DFT results

rhombohedral Sc₂N (R-3m) was studied in DFT (r2SCAN), where its density equals 3.60 g cm⁻³, its cohesive energy E_c equals 5.70 eV/atom and its total density of states (TDOS) at E_F equals 0.744 per eV per atom.
Within hybrid DFT (HSE06), rhombohedral ordered Ga₂Ge₀.₅Si₀.₅S₂ (R3m) is found to have a calculated minimum direct band gap of 1.32 eV.
Within DFT (r2SCAN), Ag2PbBr4 (I4/mmm) is found to have a magnetization M of 0.00 μ_B/atom.
cubic Ca₃Sc₂Ti₃O₁₂ (Ia-3d) was studied in a learned potential, on a structure that the potential relaxed and DFT didn't, where its MLIP-relaxed volume (no DFT relaxation) equals 12.62 Å³/atom, its MLFF formation energy E_form of the MLFF-optimised structure without DFT re-optimisation equals -3.568 eV/atom and its MLIP energy above competing phases (MLIP-relaxed structure, no DFT relaxation) equals 11 meV atom⁻¹.